Calculated properties

According to r²SCAN+U, TlUBr4 (space group C2/c) has a magnetic moment per atom of 0.50 Bohr magnetons per atom.

According to r2SCAN meta-GGA, Cr₃Te₂S₂ (space group C2/m) has a magnetic moment per atom of 1.43 Bohr magnetons per atom.